DFT results

Within r2SCAN+rVV10//PBE0-D3(BJ), the gas-phase reaction Al(dmap)I2 → Al(CH3N(CH2)CH3)I2 + CH3CHO (dmap: 1-dimethylamino-2-propoxide) (remark: not checked against measurements) is found to have a reaction enthalpy at 298 K of 269.9 kJ/mol. the gas-phase reaction SeHCl → Se + HCl was studied in ωB97M-V//PBE0-D3(BJ) (remark: not checked against measurements), where its reaction enthalpy at 298 K equals 128.0 kJ/mol, its Gibbs energy of reaction at 298 K and 1 bar equals 98 kJ/mol, its Gibbs energy of reaction at 500 K and 1 bar equals 78 kJ/mol and its Gibbs energy of reaction at 700 K and 1 bar equals 57 kJ/mol. the gas-phase reaction Al(CH3)2I → Al(CH2)I + CH4 was studied in r2SCAN+rVV10//PBE0-D3(BJ) (remark: not checked against measurements), where its reaction enthalpy at 298 K equals 280.7 kJ/mol. the gas-phase reaction Al(CH3)ClF → Al(CH3)Cl + F was studied in CCSD(T)//PBE0-D3(BJ) (remark: not checked against measurements), where its reaction enthalpy at 298 K equals 659.4 kJ/mol. the gas-phase protolysis NbCl5 + HCOOH → Nb(HCOO)Cl4 + HCl was studied in CCSD(T)//ωB97X-D3(BJ) (remark: the same calculation in ωB97M-V missed its lab check on transition metals' reaction enthalpies), where its reaction enthalpy at 298 K equals -22.7 kJ/mol. Within ωB97M(2)//PBE0-D3(BJ), the gas-phase reaction Al(iPr-amd)(C2H5)2 → Al(C2H5)2 + iPr-amd (iPr-amd: N,N'-diisopropylacetamidinate) (remark: not checked against measurements) is found to have a reaction enthalpy at 298 K of 519.2 kJ/mol. ScCl3 + Si2H6 → ScHCl2 + SiH3SiH2Cl (gas-phase ligand exchange) was studied in ωB97M-V//ωB97X-D3(BJ) (remark: not checked against measurements), where its reaction enthalpy at 298 K equals 128.6 kJ/mol, its Gibbs energy of reaction at 100 °C and 1 bar equals 118.4 kJ/mol, its Gibbs energy of reaction at 200 °C and 1 bar equals 115.3 kJ/mol, its Gibbs energy of reaction at 300 °C and 1 bar equals 112.2 kJ/mol and its Gibbs energy of reaction at 400 °C and 1 bar equals 108.9 kJ/mol. the gas-phase silylation GeH4 + Si2H6 → GeH3SiH3 + SiH4 was studied in PBE0-D3(BJ)//ωB97X-D3(BJ) (remark: not checked against measurements), where its reaction enthalpy at 298 K equals -11.4 kJ/mol.